With B2GP-PLYP-D3(BJ)//ωB97X-D3(BJ), we obtain for the gas-phase dissociative electron attachment e⁻ + AlMe2(iPr) → AlMe2 + iPr⁻ (remark: not checked against measurements) a thermochemical threshold energy at 0 K of 3.34 eV. Calculations on the gas-phase reaction e + NiPr → (CH3)2CN + H⁺ + 2e (parent molecule: isopropylnitrene) with r2SCAN-D4//ωB97X-D3(BJ) (remark: not checked against measurements) yield a thermochemical threshold energy at 0 K of 14.78 eV.